| Formula | Space group | Case | Theory | Conduction-band effective mass [m₀] |
|---|---|---|---|---|
| Zn4MgS4Se | R3m | biaxially strained by +1.5% in the (10-10) plane | PBEsol | 0.16 |